formula & symmetry & system & theory & lattice thermal conductivity [W/(m K)] & isotopically pure lattice thermal conductivity [W/(m K)] & lattice thermal conductivity in 100 nm grains [W/(m K)] & lattice thermal diffusivity [mm²/s] & isochoric heat capacity [MJ/(m³ K)] & heat capacity weighted anharmonic linewidth percent of frequency \\
\hline
rhombohedral B1 Br1 Eu2 N2 & R-3m, #166 & at 600 K & r2SCAN & 2.0 & 2.0 & 1.7 & 1.1 & 1.82 & 4.9 \\